First-principles data

SrGa$_{2}$S$_{4}$ (space group Fddd, #70)
functional: BLYP
ΔE$_{f}$: -1.22 eV/atom